Compound, Symmetry, Case, Functional, Remark, Result
Cu3As, Pm-3m, -, G0W0@r2SCAN, -, lifetime of electrons at 2 eV by G0W0 17.6 fs; inelastic mean free path of electrons at 2 eV by G0W0 17.0 nm; inelastic mean free path of electrons at 5 eV by G0W0 3.9 nm; lifetime of holes at 2 eV by G0W0 15.3 fs; inelastic mean free path of holes at 2 eV by G0W0 1.8 nm
DyMoO4Br, P-1, -, Boltzmann equation in r2SCAN, -, "share of the lattice thermal conductivity that is tunnelling between modes at 300 K by the Boltzmann equation in r2SCAN 35.89 %; ratio of the best direction's lattice thermal conductivity to the worst's at 300 K by the Boltzmann equation in r2SCAN 1.47; lattice thermal conductivity in its worst direction at 300 K by the Boltzmann equation in r2SCAN 0.78 W/(m K); mean width of the phonons, as a share of their frequency, in r2SCAN at 300 K 4.6 %; mean lattice thermal conductivity in r2SCAN at 300 K 0.934 W/(m K)"
Ca6N3I2Cl, P-3m1, -, DFT (r2SCAN), -, shear modulus 38 GPa; Young's modulus 95 GPa
Ni2Mn3O8, C2/m, (100) surface, r2SCAN+U+rVV10, -, ionization potential 5.9 eV
CaRuSi, P4/nmm, -, DFT (r2SCAN), -, "product of λ and the phonons' mean square energy in r2SCAN, with any correction for spin-orbit coupling 133 meV²; logarithmic mean energy of the phonons that couple in r2SCAN, with any correction for spin-orbit coupling 19.6 meV"
Er3RhZn2, P-3m1, -, DFT (r2SCAN), 4f moments left out, net magnetic moment 0.0 μB per atom
Rh2Ag, P-3m1, -, DFT (r2SCAN), -, bulk modulus 196 GPa
NaMgSb, P4/nmm, -, G0W0 with spin-orbit coupling, -, calculated band gap 1.9 eV
Zn2GeSe4, I-42m, -, DFT (r2SCAN), -, formation energy -0.6 eV per atom
NdAgOS, P4/nmm, -, hybrid DFT (HSE06), -, density 6.82 g/cm³; energy above competing phases 34 meV/atom
Rb3CuO2, P21/c, -, r2SCAN+U, -, net magnetic moment 0.0 μB per atom
SrCd3O4, Cmmm, -, DFT (r2SCAN), -, density 7.28 g/cm³; energy above competing phases 22 meV/atom; cohesive energy 3.71 eV/atom
ZnCr5Se8, F-43m, (311) surface, DFT (r2SCAN), -, surface energy 0.7 J/m²
tin ditelluride, P-3m1, -, "r2SCAN, with independent particles", -, film's extinction coefficient k at 365 nm 2.88; film's refractive index n at 365 nm 1.61
francisite-type YCu3O2(SeO3)2Cl, -, -, "r2SCAN+U with the gap of HSE06, with independent particles", -, film's extinction coefficient k at 193 nm 0.43; film's refractive index n at 193 nm 2.20
CaAuIn2, Cmcm, -, "the Boltzmann equation for a metal (on r2SCAN's electron-phonon coupling, with PBEsol's spin-orbit correction)", -, "mean free path of electrons at 300 K in r2SCAN, with any correction for spin-orbit coupling 13.3 nm; phonon-limited resistivity at 300 K in r2SCAN, with any correction for spin-orbit coupling 17.34 μΩ cm; resistivity at 300 K of a square wire 8 nm wide in r2SCAN, with any correction for spin-orbit coupling 35.9 μΩ cm; Drude lifetime of the electrons at 300 K 15.0 fs; ratio of the highest to the lowest resistivity by direction in r2SCAN, with any correction for spin-orbit coupling 1.45; phonon-limited resistivity at 300 K along the best direction in r2SCAN, with any correction for spin-orbit coupling 14.42 μΩ cm"
filled skutterudite Co4SnSb12, -, -, DFT (r2SCAN), -, volume 22 Å³ per atom
AgZnGaSe3, C2221, "temperature: 600, bands: hse06, carriers: electrons, doping: 19", r2SCAN's bands fitted to HSE06's (with spin-orbit coupling), -, "band gap of the bands used, in HSE06 with spin-orbit coupling 1.49 eV"
ordered Ge0.125Si0.875, P-43m, "gap: HSE06, wavelength: 589, thickness: 500", r2SCAN with independent particles and HSE06's gap, -, spread of the onset of absorption between polarisations 0.00 eV; absorption coefficient at 589 nm 0.27 per μm; limiting solar efficiency of a film 500 nm thick 6.2 %; electronic permittivity by independent particles 11.31
Sc3PbC, Pm-3m, -, r2SCAN+rVV10, -, volume 19 Å³ per atom
Y3GeSe2, Immm, (010) surface, DFT (r2SCAN), -, surface energy 0.7 J/m²
LiLa2Sn6, Cmm2, spin-unpolarized, DFT (r2SCAN), -, density 6.70 g/cm³; cohesive energy 3.78 eV/atom; states at Fermi level 0.23 per eV per atom
CdZn4Se4S, Imm2, -, DFT (r2SCAN), -, density 5.17 g/cm³; energy above competing phases 13 meV/atom; cohesive energy 2.85 eV/atom
ε-Au3In, -, -, DFT (r2SCAN), -, formation energy -0.1 eV per atom